At the MACE-MPA-0 (machine-learned potential) level, Hf2Ir2CoNiAlGa [I212121] (remark: doubtful: it relaxed to a cell whose proportions differ from the given one's by over 8%) shows a compression modulus of 198 GPa.
According to DFT (PBEsol), MoRu$_{2}$Ni$_{2}$ [Fmm2, #42] has a cell volume per atom of 12.6 Å^3/atom.
According to rVV10, Ta$_{2}$NbMoS$_{8}$ [Pmm2, #25] has a density of states within about 0.4 eV of the Fermi energy of 0.584 states/eV per atom.
At the DFT (PBEsol) level, a (001)-oriented surface of orthorhombic perovskite YbVO$_{3}$ (5.2 Å film) shows a mean nearest-neighbour distance of 1.925 angstrom, a height difference between the highest and lowest nuclei in the film of 4.388 angstrom and a shortest interatomic contact of 1.766 angstrom.